DFT results

β-Si₃N₄(0001) terminated with 6.0 Cl/nm² and 6.0 NH/nm², reaction Cl* + Hf(NEtMe)4 → NEtMe* + HfCl(NEtMe)3 (Hf(NEtMe)4 = tetrakis(ethylmethylamido)hafnium), 1.50 nm² cell, gas at 10 Pa
functional: transition-state theory on r²SCAN+rVV10
remark: this method missed its lab check on sticking probabilities
Arrhenius activation energy of the reaction from the adsorbed state at 250 °C: 2.47 eV
log₁₀ of the Arrhenius prefactor for the surface reaction starting from the adsorbed state, in s⁻¹, at 250 °C: 8.3
log10[k(250 °C)/s⁻¹] for the adsorbed precursor state reacting: -15.5
log10 of the rate constant of the reverse reaction in s⁻¹ at 250 °C: -21.6
log10 of the reactive uptake coefficient at 250 °C: -28.7

TiN(111) + 1 ML O (next-layer N sites) + 1/3 ML H (on O), reaction O-H* + Hf(NMe2)4 → O-Hf(NMe2)3* + HNMe2 (Hf(NMe2)4 = tetrakis(dimethylamido)hafnium) at a full inhibitor layer of 3-hexyne (bound by hexyne + H* → C6H11*; 3.1 per nm²), less one molecule per cell,, 1.62 nm² cell, gas at 10 Pa
functional: transition-state theory on optB88-vdW//r²SCAN+rVV10
remark: not checked against measurements; from a constrained structure, not a true saddle; other bonds change too; with estimated vibrations
log10 of the site-normalised net rate (s⁻¹) at 150 °C, parallel reactions not considered: -14.9
log10 of the site-normalised net rate (s⁻¹) at 250 °C, parallel reactions not considered: -13.1
log10 of the site-normalised net rate (s⁻¹) at 350 °C, parallel reactions not considered: -11.8

bare C54-TiSi2(001), reaction Hf(NMe2)4 → C8H23HfN4* + H* (by C-H scission; Hf(NMe2)4 = tetrakis(dimethylamido)hafnium) at a full inhibitor layer of ethanol (bound by EtOH → C2H5O* + H*; 5.1 per nm²), less one molecule per cell,, 1.57 nm² cell, gas at 10 Pa
functional: transition-state theory on r²SCAN+rVV10
remark: not checked against measurements; a lower path may exist; a product has no bond to the surface, and might desorb; assumes that the H is carried off; the inhibitors move aside, over an unknown barrier; the slab has a lower form; with estimated vibrations
log10 of the site-normalised net rate (s⁻¹) at 150 °C, parallel reactions not considered: -18.3
log10 of the site-normalised net rate (s⁻¹) at 250 °C, parallel reactions not considered: -16.2
log10 of the site-normalised net rate (s⁻¹) at 350 °C, parallel reactions not considered: -14.8

pristine Cu(111), reaction Hf(NMe2)4 → Hf(NMe2)3* + NMe2* (Hf(NMe2)4 = tetrakis(dimethylamido)hafnium) at a full inhibitor layer of isopropanol (bound by iPrOH → C3H7O* + ½ H2; 3.4 per nm²), 1.48 nm² cell
functional: r²SCAN+rVV10
remark: not checked against measurements; the inhibitors move aside, over an unknown barrier
E(adsorbed products) − E(separated reactants): 1.27 eV

amorphous HfO₂ with 6.7 OH per 100 Å² of surface, reaction O-H* + Hf(MeCp)2Me(OMe) → O-Hf(MeCp)2(OMe)* + CH4 (Hf(MeCp)2Me(OMe) = methoxo(methyl)bis(methylcyclopentadienyl)hafnium) at a full inhibitor layer of ethanol (bound by EtOH + OH* → C2H5O* + H2O; 5.9 per nm²), less one molecule per cell,, 1.19 nm² cell, gas at 10 Pa
functional: transition-state theory on optB88-vdW//r²SCAN+rVV10
remark: not checked against measurements; a spectator ligand has slipped on or left its metal; one patch of a glass that a learned potential made; with estimated vibrations
log10 of the site-normalised net rate (s⁻¹) at 150 °C, parallel reactions not considered: -19.8
log10 of the site-normalised net rate (s⁻¹) at 250 °C, parallel reactions not considered: -16.9
log10 of the site-normalised net rate (s⁻¹) at 350 °C, parallel reactions not considered: -14.9

4H-SiC(0001) with 1 ML of OH (one atop each surface Si), tetrakis(tert-butoxo)hafnium adsorbed, 1.80 nm² cell
functional: r²SCAN+rVV10
remark: on the hexagonally stacked one of this polytype's two terraces
supercell dipole moment change due to adsorption, positive when the positive end points to the vacuum: 0.02 e Å
ZPE correction to E_ads: 0.04 eV
entropy of adsorption in the harmonic approximation at 250 °C and 1 bar: -221 J/(mol K)

hydroxylated monoclinic ZrO2(-111), with 4.5 bridging OH per nm², reaction [C2H5O]* + MoCl5 → Cl* + [C2H5O]MoCl4 at a full inhibitor layer of ethanol (bound by EtOH + OH* → C2H5O* + H2O; 4.5 per nm²), 1.33 nm² cell, gas at 10 Pa
functional: transition-state theory on r²SCAN+rVV10
remark: not checked against measurements; in the adsorbed product the ligand only bridges to the surface; with estimated vibrations
activation energy from the local Arrhenius slope for gaseous product desorption at 400 °C: 1.31 eV
log10 of the frequency factor for desorption of the gaseous product in s⁻¹ at 400 °C: 19.3
log10 k_des (k_des in s⁻¹) for the gaseous product at 400 °C: 9.5

amorphous MoO3 with 4.1 OH per nm² (a model of molybdenum's native oxide), carrying the product of O-H* + MoCl5 → O-MoCl4* + HCl (with that O pulled off the surface), reaction MoOCl4* + H2 → MoHCl4(OH)*, 1.46 nm² cell
functional: HSE06-D3(BJ)//r²SCAN+rVV10
remark: not checked against measurements; from a constrained structure, not a true saddle; one patch of a glass that a learned potential made; the precursor's own reaction is doubtful
ETS relative to the separated reactants: 2.20 eV